SCAN+rVV10 gives tetragonal CdMgS$_{2}$ (#122) a hole mass (harmonic mean over directions) of 0.561 m_e.